Calculated properties

Compound; Functional; Remark; Thermochemical threshold energy at 0 K [eV]
the gas-phase dissociative electron attachment e⁻ + AlCl(SH) → Al(SH)⁻ + Cl; CCSD(T)//ωB97X-D3(BJ); not checked against measurements; 2.94